[BEEF-vdW] WO2 [I4/mmm]: E_f = -1.34 eV atom⁻¹; vs lab value: WO2 (P21/c): formation enthalpy -589.5 kJ/mol, or -2.037 eV/atom (298.15 K)
[r2SCAN meta-GGA] Sr₂ZrAlO₆ [Fm3̄m]: V/N = 12.5 Å³/atom